## InP (F-43m) at 6.25% Ge occupancy of the P site (1.2×10²¹ Ge atoms per cm³), regular array of uncharged dopant atoms, r2SCAN+rVV10-optimized cell of the undoped host, spin-orbit effects omitted
LAK on r2SCAN geometries results
remark: the same calculation in HSE06 missed its lab check; the mass is rough, as the band is strongly mixed
hole optical mass: 0.560 m_0
Drude plasma frequency: 1.74 eV

## 2H-WS₂:N (P63/mmc, [N] = 7.7×10²⁰ cm⁻³, 2.08% of S sites), layered bulk, neutral dopants in a periodic supercell, undoped r2SCAN+rVV10 lattice parameters, without SOC
r2SCAN on r2SCAN+rVV10 geometries results
remark: the same calculation in HSE06 missed its lab check; the mass is rough, as the band is strongly mixed
hole optical mass: 0.895 m_0
Drude plasma frequency: 1.09 eV

## 4H-SiC (P63mc) doped with boron to 1.0×10²¹ cm⁻³ (2.08% of the carbon sites), charge-neutral periodic doping, quasicubic site bonded to 4 silicon atoms, cell fixed to the undoped r2SCAN lattice, dopant site symmetry 3m, no spin-orbit interaction
LAK on r2SCAN geometries results
remark: the same calculation in HSE06 missed its lab check; another form is close in energy, and other methods may prefer it; the mass is rough, as the band is strongly mixed
hole optical mass: 1.44 m_0
Drude plasma frequency: 0.982 eV

## SiGe (F-43m) with In replacing 3.7% of the Ge atoms (8.7×10²⁰ cm⁻³), ordered alloy, neutral dopants in a periodic supercell, undoped r2SCAN lattice parameters, without SOC
TASK on r2SCAN geometries results
remark: the same calculation in HSE06 missed its lab check
hole optical mass: 0.307 m_0
Drude plasma frequency: 1.97 eV

## c-Si (Fd-3m) containing 1.5×10²¹ Al atoms per cm³ on lattice sites (3.12 at.%), regularly spaced neutral dopants, constrained to the pristine r2SCAN cell, no SO coupling
r2SCAN results
remark: the same calculation in HSE06 missed its lab check
hole optical mass: 0.401 m_0
Drude plasma frequency: 2.31 eV

## Si₃Ge (P-4m2) doped with indium to 7.5×10²⁰ cm⁻³ (2.08% of the silicon sites), ordered alloy, periodic array of neutral dopants, site beside 2 Si and 2 Ge, at the undoped r2SCAN lattice, site symmetry mm2, no spin-orbit coupling
HSE06 on r2SCAN geometries results
remark: this method missed its lab check; another form is close in energy, and other methods may prefer it
hole optical mass: 0.360 m_0
Drude plasma frequency: 1.70 eV

## SiGe (F-43m) with Tl replacing 1.56% of the Ge atoms (3.7×10²⁰ cm⁻³), ordered alloy, neutral dopants in a periodic supercell, undoped r2SCAN lattice parameters, without SOC
r2SCAN results
remark: the same calculation in HSE06 missed its lab check
hole optical mass: 0.319 m_0
Drude plasma frequency: 1.26 eV

## 2H-MoS₂:As (P63/mmc, [As] = 7.7×10²⁰ cm⁻³, 2.08% of S sites), layered bulk, neutral dopants in a periodic supercell, undoped r2SCAN+rVV10 lattice parameters, without SOC
TASK on r2SCAN+rVV10 geometries results
remark: the same calculation in HSE06 missed its lab check
hole optical mass: 0.851 m_0
Drude plasma frequency: 1.12 eV

## 2H-WSe₂ (P63/mmc) doped on the W site to Ta/(Ta + W) = 12.5% (2.0×10²¹ cm⁻³), layered bulk, neutral dopants in a periodic supercell, undoped r2SCAN+rVV10 lattice parameters, without SOC
TASK on r2SCAN+rVV10 geometries results
remark: the same calculation in HSE06 missed its lab check; the sampled k-points may miss some valleys
hole optical mass: 0.870 m_0
Drude plasma frequency: 1.79 eV

## 2H-WSe₂:Ta (P63/mmc, [Ta] = 3.2×10²⁰ cm⁻³, 2% of W sites), layered bulk, neutral dopants in a periodic supercell, undoped r2SCAN+rVV10 lattice parameters, without SOC
LAK on r2SCAN+rVV10 geometries results
remark: the same calculation in HSE06 missed its lab check; the sampled k-points may miss some valleys
hole optical mass: 0.859 m_0
Drude plasma frequency: 0.720 eV

## 2H-WS₂ (space group P63/mmc) with V replacing 2% of the W atoms (3.7×10²⁰ cm⁻³), layered bulk, neutral dopants in a periodic supercell, undoped r2SCAN+rVV10 lattice parameters, without SOC
LAK on r2SCAN+rVV10 geometries results
remark: the same calculation in HSE06 missed its lab check
hole optical mass: 0.711 m_0
Drude plasma frequency: 0.845 eV

## SiGe (F-43m) with In replacing 0.926% of the Ge atoms (2.2×10²⁰ cm⁻³), ordered alloy, neutral dopants in a periodic supercell, undoped r2SCAN lattice parameters, without SOC
TASK on r2SCAN geometries results
remark: the same calculation in HSE06 missed its lab check
hole optical mass: 0.275 m_0
Drude plasma frequency: 1.04 eV